Computed values

Formula, System, Method, Remark, "Adsorption energy, negative when adsorption is favourable [eV]"
acetic acid/Pd(111) adsorption system with a clean substrate surface, "coverage 0.95 per nm², intact", r2SCAN+rVV10, this method missed its lab check, -0.88